Simulation summary

| Formula | Space group | System | Method | Remark | Integrated spin density summed over all Hf sites [electrons] | Integrated spin density summed over all La sites [electrons] | Integrated spin density summed over all O sites [electrons] | Integrated spin density summed over all Si sites [electrons] |
|---|---|---|---|---|---|---|---|---|
| monoclinic hafnium(IV) oxide | P21/c | complex of lanthanum at the hafnium position and silicon at the hafnium position, defect charge 0, electron spin 1/2, point symmetry ~C1 | PBEsol on HSE06 geometries | a lower, rearranged state exists | -0.01 | 0.01 | 1.00 | 0.00 |